DFT results

hydroxylated α-Al2O3(0001), with 15.3 bridging OH per nm², C atom (in a molecule with no bond to the surface; bonded to 3 H and C; one of 2 alike) of intact adsorbed Hf(MeCp)2Me(OMe), coverage 0.73 per nm²; PBEsol ΔSCF on r2SCAN+rVV10 geometries (remark: not checked against measurements); core-level C 1s binding-energy shift (relative to C bonded to 3 H and C in gaseous Hf(MeCp)2Me(OMe)) -1.04 eV
hydroxylated (101) face of α-cristobalite SiO2 with 4.9 OH nm⁻² present as single silanols, band of the Si-O stretch of OH bonded to Si (mixed with the motion of the slab's own bonds; the higher in wavenumber of 2 such; one mode per cell) at the reacting site after the step O-Ru(C5H5)* + H2O → O-Ru(OH)* + CpH (earlier: RuCp2 binds at O-H and loses Cp as CpH), slab model with a cell area of 1.6 nm²; rev-vdW-DF2 (remark: the product may have lower forms); average length of the stretching bonds 1.606 Å
product complex in the Nb(CH3O)4(HCHO) + NH3 abstraction channel of the gas-phase Nb(CH3O)5 + NH2 reaction, S = 1/2; PBE0-D3(BJ)//ωB97X-D3(BJ) (remark: not checked against measurements); enthalpy relative to the separated reactants at 298 K -124.5 kJ/mol
wurtzite GaN (space group P63mc), B on Ga's site next to interstitial Ga, in its lowest form at each charge; DD-r2SCAN (remark: not checked against measurements); relaxation volume (charge state +1, electron reservoir at the VBM) 13.9 Å^3; relaxation volume for q = +1, EF at the CBM 19.9 Å^3; strain derivative of the defect formation energy, dE_f/dε, for biaxial tension in the (001) plane, q = +1, EF at the VBM -352 meV/%; dE_f/dε for uniaxial stress ∥ [100] (ε > 0 in tension, q = +1, EF = E_VBM, min. over orientations) -150 meV/%; strain coefficient of the formation energy (tension positive) for uniaxial loading along [100] with free lateral relaxation, most positive over orientations, charge +1, Fermi level at EV -56 meV/%
hexagonal Ta2AlC (space group #194), N_i diffusion, highest saddle on the three-dimensional diffusion path, nearest neighbours of N: 6 Ta, host C displaced from lattice positions; r2SCAN (remark: rough, from a coarse k-mesh); relaxation volume ΔV_rel 9.9 Å^3
MgO (space group Fm-3m), Sc on Mg's site next to interstitial H, charge 0, C3v symmetry, atom: the defect's H, with 1 Sc, 3 Mg and 4 O as neighbours; r2SCAN; largest eigenvalue of the on-site force-constant matrix (all other atoms held fixed) 13.9 eV/Å²; on-site IFC (intermediate axis, other atoms fixed) 9.19 eV/Å²; on-site IFC (softest axis, other atoms fixed) 9.17 eV/Å²; harmonic zero-point energy difference (H minus D) 91 meV
conversion of adsorbed CHCHCCHCHCHCCH and adsorbed oxygen into adsorbed CHCHCCHCHCHCC and adsorbed OH on Rh(100); harmonic transition-state theory on rev-vdW-DF2 (remark: this method missed its lab check on barriers); log10(kf/s⁻¹) at 200 °C, per site at unit coverages 0.7; log10(kf/s⁻¹) at 300 °C, per site at unit coverages 2.8; log10(kf/s⁻¹) at 400 °C, per site at unit coverages 4.3; 300 °C reverse rate constant per site at unit coverages, log10(k/s⁻¹) 4.6
reaction Ni(EtCp)2* → Ni(cyclo[C(CHCH3)CHCHCHCH])(EtCp)* + H* on Al-terminated Ni2Al3(10-11); rev-vdW-DF2; C–H distance in the transition state, breaking bond 1.73 Å; imaginary frequency of the transition state (magnitude, rigid slab) 680 cm⁻¹; net adsorbate charge at the transition state from Bader analysis -1.42 e; ZPE correction to the forward barrier -0.17 eV